First-principles data

Formula	Symmetry	Case	Theory	Remark	Result
ScTiCu4Al2	I41/amd	(110) surface, 6.4 Å film	r²SCAN	-	average nearest-neighbour interatomic distance 2.553 Å; separation of the film's two opposite outermost atomic planes 4.885 Å; shortest interatomic contact 2.529 Å
Ca3PdCu	-	(010) slab, about 8 Å thick (on the ordered crystal's own axes), with La for the outermost Ca	PBEsol	-	average nearest-neighbour interatomic distance 2.764 Å; vertical distance between the top and bottom atoms 7.066 Å; first-neighbor distance from a substitutional site to the film's host atoms 2.702 Å
MgHfZr6	P4/mmm	Ti-on-Zr substitution (Ti_Zr) (next to 4 Hf and 8 Zr), 1 in 24	PBEsol	-	DOS near EF (about ±0.4 eV) 1.191 states/eV per atom
AgIBr2	C2/m	(100) surface, 11.0 Å film	HSE06	-	calculated VBM–CBM gap 1.56 eV
CaCu2GeS4	I-42m	-	r2SCAN+rVV10	-	mean atomic volume 20.0 Å^3/atom
TiPdAu6	C2/m	Cd-on-Pd substitution (Cd_Pd), 1 in 4	r2SCAN+D3(BJ)	doubtful: it includes the strain energy of another functional's geometry	substitution energy E_sub -0.26 eV
GaAl4N2P3	I-4m2	(100) surface, 7.2 Å film	mBEEF	-	ionization energy 5.06 eV
Pb4CdSTe4	R-3m	-	HSE12	-	effective mass of electrons 0.18 mₑ
orthorhombic LaTiO3	Pnma	P-on-O substitution (P_O) (4-fold site), 1 in 24	r²SCAN	-	a-axis length 5.568 Å; unit-cell parameter b 8.178 Å; c-axis lattice parameter 5.558 Å; doped-site bond distance d_avg, averaged over the 2 nearest neighbours 2.264 Å; atomic volume change ΔΩ/Ω0 3.017 %
Rh2Ni3	R-3m	-	r²SCAN	doubtful	VRH shear modulus G 119.1 GPa; Young's modulus (Voigt–Reuss–Hill average) 304.9 GPa; second-order elastic constant C11 420.0 GPa; second-order elastic constant C12 149.3 GPa; second-order elastic constant C13 127.5 GPa; second-order elastic constant C33 430.6 GPa
La4GeAs2	I-42d	Cu-on-Ge substitution (Cu_Ge), 1 in 4	HSE06	-	DOS near EF (about ±0.4 eV) 0.706 states/eV per atom
Al8C3N4	R-3m	Si-on-Al substitution (Si_Al) (next to 3 C), 3.12% Si	PBEsol	-	DOS near EF (about ±0.4 eV) 0.058 states/eV per atom
wurtzite-derived BeSiN2	-	Cl-on-N substitution (Cl_N) (site 1 of 2), 12.5% Cl	HSE06	-	a-axis length 5.184 Å; unit-cell parameter b 5.902 Å; c-axis lattice parameter 4.816 Å; doped-site bond distance d_avg, averaged over the 4 nearest neighbours 2.250 Å; atomic volume change ΔΩ/Ω0 11.11 %
NbW4S8Se2	Cm	neutral S monovacancy (V_S) (site 1 of 8), 30-atom cell, from the pure elements	r²SCAN	doubtful: it includes the strain energy of another functional's geometry	formation enthalpy 3.25 eV
Sn5Ge3Si4	Pm	P-on-Si substitution (P_Si) (next to 2 Ge and 2 Si), 1 in 8	PBEsol	-	DOS near EF (about ±0.4 eV) 0.187 states/eV per atom
NiAs-type TiSe	P63/mmc	Sc substituting for Ti, 1 in 18	HSE06	-	DOS near EF (about ±0.4 eV) 0.460 states/eV per atom
L12 TaRh3	Pm-3m	Pb substituting for Rh, 1 in 24	HSEsol	-	DOS near EF (about ±0.4 eV) 0.360 states/eV per atom
GaAlAs2	Imm2	-	r2SCAN+D3(BJ)	-	calculated VBM–CBM gap 0.00 eV
BaCaPtAl	R3m	La-on-Ba substitution (La_Ba), 1 in 7	PBEsol	-	DOS near EF (about ±0.4 eV) 0.898 states/eV per atom
ScCuIn	P63/mmc	Nb-on-Sc substitution (Nb_Sc), 1 in 12	PET-MAD-S 1.6 (machine-learned potential)	-	substitution energy E_sub 1.40 eV
bridgmanite (MgSiO3)	Pnma	Hf substituting for Mg, 1 in 8	PBEsol	-	a-axis length 5.033 Å; unit-cell parameter b 6.982 Å; c-axis lattice parameter 4.862 Å; doped-site bond distance d_avg, averaged over the 8 nearest neighbours 2.218 Å; atomic volume change ΔΩ/Ω0 4.322 %
IrWO5	Amm2	-	PBEsol	-	formation energy -1.44 eV atom⁻¹
Pb2Sn2SeTe3	C2/m	(010) surface, 11.1 Å film	MS1	-	E_vac − E_CBM 4.25 eV
Sc6ZnSe5	C2/m	neutral Se vacancy (site 1 of 3), 36-atom cell, from the pure elements	r²SCAN	-	formation enthalpy 4.51 eV
Sc7CoBr12	R-3	Hf substituting for Sc (next to 5 Br and 1 Co), 7.14% Hf	r²SCAN	-	a-axis length 13.93 Å; c-axis lattice parameter 9.602 Å; doped-site bond distance d_avg, averaged over the 6 nearest neighbours 2.723 Å; atomic volume change ΔΩ/Ω0 -0.429 %
MgBe2N2	P-3m1	(10-11) surface, 6.8 Å film	HSE06	-	E_vac − E_CBM 1.03 eV
Cd5Se2Te3	Cm	I-on-Se substitution (I_Se), 1 in 6	HSE06	doubtful: it includes the strain energy of another functional's geometry	substitution energy E_sub 1.32 eV
CaScCuS3	Cmcm	Sr-on-Sc substitution (Sr_Sc), 1 in 6	HSE06	-	substitution energy E_sub 2.23 eV
CoNi2Pt2	C2	-	PET-OMat-S (machine-learned potential)	-	mean atomic volume 12.9 Å^3/atom
In2GaAs2Sb	Pmm2	neutral As monovacancy (V_As) (site 1 of 4), 24-atom cell, from the pure elements	MACE-MPA-0 (machine-learned potential)	-	formation enthalpy 2.08 eV
InSe3	P1	Bi-on-Se substitution (Bi_Se) (site 6 of 6), 2.78% Bi	rVV10	-	total magnetization of the cell 1 μB; largest local spin magnetic moment μ_spin 0.276 μB
Hf2AlSi2	Immm	-	PBEsol	-	softest optical mode frequency at q = 0 (negative if unstable) 91.95 cm-1